Computed values

compound; symmetry; method; result
CePtIn; P-62m, hexagonal; DFT-r2SCAN; "avg. Bader vol. (Ce) 20.8 Å3; avg. Bader vol. (Pt) 27.1 Å3; avg. Bader vol. (In) 21.6 Å3"
NbPtSi; Pnma; DFT-r2SCAN; mean imaginary part of the interband dielectric function from 800 to 2500 nm 26
RhZn15; P-6m2; DFT-r2SCAN; "PDOS(E_F) of rhodium 4d orbitals per eV per atom of Rh 0.35; PDOS(E_F) of zinc 3d orbitals per eV per atom of Zn 0.005"
PrTbYb2S6; P21/m, monoclinic; r2SCAN+rVV10; "per-atom electron population of the occupied Pr(5d) states 1.8; per-atom electron population of the occupied Tb(5d) states 1.8; per-atom electron population of the occupied Yb(5d) states 1.9; per-atom electron population of the occupied Yb(4f) states 13.3; barycentre of the filled part of the Yb 4f band referenced to the Fermi energy -1.66 eV; per-atom electron population of the occupied S(3p) states 4.7"
HfPd2; Cmcm, orthorhombic; DFT-r2SCAN; "bare plasma frequency ω_pl 3.73 eV; rms electron group velocity at E_F 4.50 ×10⁵ m/s; product of resistivity and mean free path 19.4 ×10⁻¹⁶ Ω m²; ħω_p,min 2.02 eV; largest intraband plasma frequency 4.49 eV; electrical resistivity times electron mean free path (ρ·λ) for transport along the best axis 13.2 ×10⁻¹⁶ Ω m²"
Tl2TiSb2Se6; C2/m, monoclinic; r2SCAN+rVV10; "per-atom electron population of the occupied Tl(6s) states 1.9; normalized first moment of the occupied Tl 6s projected density of states about the VBM -5.18 eV; per-atom electron population of the occupied Tl(6p) states 1.0; per-atom electron population of the occupied Ti(3d) states 2.6; normalized first moment of the occupied Ti 3d projected density of states about the VBM -2.62 eV; per-atom electron population of the occupied Sb(5s) states 1.9"
Ba3Cu2Ga9; Immm, orthorhombic; DFT-r2SCAN; ρλ along the worst axis 32.5 ×10⁻¹⁶ Ω m²
Ca2CeZrP4; P2/m, monoclinic; DFT-r2SCAN; effective mass of electrons 0.29 m_0
ScTiZn2; P4/mmm, tetragonal; DFT-r2SCAN; "unscreened Drude plasma frequency ħω_p 3.14 eV; ħω of the lowest plasmon 14.08 eV; solar absorptivity of the opaque material 48 %; VLT (10 nm film) 25 %; mean imaginary part of the interband dielectric function from 800 to 2500 nm 24"
MnFe2Br8; C2/m, monoclinic; DFT-HSE06; "largest absolute integrated magnetization in any Mn atomic sphere 4.52 Bohr magnetons; largest absolute integrated magnetization in any Fe atomic sphere 3.88 Bohr magnetons; largest absolute integrated magnetization in any Br atomic sphere 0.18 Bohr magnetons"
CoPd2Se4; Imma, orthorhombic; DFT-r2SCAN; V/N 19.5 Å³/atom
TaNiPdPt; I-4m2; DFT-r2SCAN; "lightness (L*) 79; redness (a*) -1; b* -1; C* 1"